Simulation summary

r²SCAN, with the LDA for the positron, unrelaxed predicts that Sn4Zr8CN3 in P-3m1 (vacancy: N1) has a positron lifetime with N1 missing of 157 ps.